Sn2Pb2MgS5 (R3m, #160), (11-20) facet, 8.0 Å film by mBEEF → ionisation energy 4.99 eV
BaH2TeO2F4 (Pmn21, #31), (100) facet, 16.4 Å film by HSE06 → ionisation energy 7.87 eV
ZnLi2SiS4 (I-4, #82), (100) facet, 11.1 Å film by r²SCAN+D4 → ionisation energy 6.57 eV
FeMg2BaH8 (P-3m1, #164), (10-10) facet, 7.8 Å film by HSE06 → ionisation energy 5.15 eV